When TaNb₂Al in P4/mmm is calculated with MS0 (remark: doubtful), the mean Fermi velocity is 3.268 10⁵ m/s. We ran PET-OMAD-S (machine-learned potential) on Y₂CuIn in P4/mmm and found that its lowest optical phonon at the zone centre (negative if imaginary) is 96.75 cm⁻¹. We ran PET-OMAD-S (machine-learned potential) on RbLaSe₂ in P3̄m1 and found that its lowest optical phonon at the zone centre (negative if imaginary) is 55.40 cm⁻¹, its mean lattice thermal conductivity at 300 K is 1.527 W/(m K), its lattice thermal conductivity across the c axis at 300 K is 1.710 W/(m K), its lattice thermal conductivity along the c axis at 300 K is 1.161 W/(m K) and its mean lattice thermal conductivity at 300 K with a single isotope of each element is 1.533 W/(m K). We ran DFT (PBEsol) on Sc2ZnAl in Fm-3m and found that its resistivity at 300 K is 22 μΩ cm. When L10 titanium monoaluminide is calculated with AM05, the volume is 16 Å³ per atom. When TeO₂ (tellurium(IV) oxide) in Fdd2 (+3% [100]/[010] shear strain) is calculated with DFT (PBEsol) (remark: doubtful: it relaxed to a cell whose proportions differ from the given one's by over 8%), the lowest optical phonon at the zone centre (negative if imaginary) is 139.2 cm⁻¹. When RuCuAl₄ in R3̄m is calculated with revTPSS, the density of states within about 0.2 eV of the Fermi level is 0.369 states/eV per atom. When GePb2Si2C4Sn in P1 is calculated with hybrid DFT (HSE06) (remark: without LO-TO splitting), the highest zone-center phonon frequency is 747 cm⁻¹. When NbMo2 in Fmmm is calculated with vdW-DF2, the volume is 18 Å³ per atom. When MgAgSn in P6₃/mmc is calculated with hybrid DFT (HSE06) (remark: doubtful: it relaxed to a cell whose proportions differ from the given one's by over 8%), the calculated band gap is 0.0 eV. We ran DFT (r2SCAN) on ReNi₂ in Cmcm and found that its density is 14.29 g/cm³, its mean distance to the nearest neighbour is 2.502 Å, its lattice constant a is 7.583 Å, its lattice constant b is 4.425 Å, its lattice constant c is 4.205 Å and its mean distance from the Re site to its 12 nearest neighbours is 2.559 Å. We ran DFT (PBEsol) on WV₂C₃ in Cm and found that its resistivity at 300 K is 49 μΩ cm. We ran EAM (force field) on Ta₅Pd₂ in I4/mmm ((001) biaxial strain, ε = +2.4%) and found that its lowest optical phonon at the zone centre (negative if imaginary) is 59.64 cm⁻¹. We ran DFT (r2SCAN) on Li₂AlIrO₄ in P2/m ((100) biaxial strain, ε = -2%) and found that its longest distance from O to its first shell of neighbours is 2.244 Å and its strain normal to the (100) plane is 1.166 %. When LuPd2Si2 in I4/mmm is calculated with MS2 (remark: doubtful: it includes the strain energy of another functional's geometry), the formation energy is -0.8 eV per atom. When MgLaPd₂ in R3̄m is calculated with DFT-LDA, the formation energy is -0.7 eV per atom. When Ag₂FeInO₄ in C2/m is calculated with PBEsol+DMFT, the largest lasting moment of a d shell in the paramagnet is 4.745 μB and the largest instantaneous moment of a d shell is 4.769 μB. We ran HLE16 on NaAlAsH in P6₃mc (at a pressure of 12 GPa) and found that its mean electronic relative permittivity is 5.654, its long-wavelength refractive index (mean over directions) is 2.378 and its birefringence (extraordinary less ordinary index) is -0.431. When La₂AlSi₂ in Immm is calculated with OFR2, the calculated band gap is 0.0 eV. We ran r²SCAN+SOC on NbW₂Mo₉ in Immm ((010) biaxial strain, ε = +0.75%) and found that its density of states within about 0.4 eV of the Fermi level is 0.534 states/eV per atom, its energy relative to the unstrained cell is 2.502 meV/atom and its mean in-plane stress, positive in tension is 3.313 GPa. When TiSiO4 in I-4 is calculated with GW (G₀W₀@HSE06), the calculated band gap is 7.7 eV. We ran DFT (r2SCAN) on Ti2MoGa in Fm-3m and found that its calculated band gap is 0.0 eV. We ran DFT (PBEsol) on EuSb₂O₄I in P4/mmm and found that its transverse speed of sound in a polycrystal is 2.421 km/s and its elastic Debye temperature is 310.5 K. We ran hybrid DFT (HSE06) on LaWF₆ in Fm3̄m (lattice parameters set to ScWF₆ values) and found that its calculated band gap is 0.0 eV.